CrMnO4 in #65, uniaxial strain ∥ [001]: +0.8% / PBE / net magnetization 0.16 μ_B/atom; vs measured: unstrained Mn0.5Cr0.5O2 (alloy, orthorhombically distorted rutile, CaCl2 type, Pnnm): saturation moment per atom 0.107 μB
Cd4ZnTe5 in #160 / PBEsol / Debye temperature from elastic constants 172.8 K
zinc telluride in #216, under biaxial strain of -1% in the (001) plane / LDA / calculated VBM–CBM gap 0.85 eV; vs measured: unstrained ZnTe (F-43m): band gap 2.28 eV (298 K)
ZrPtS2Se2, nanosheet / r²SCAN (remark: doubtful) / ionization energy 6.10 eV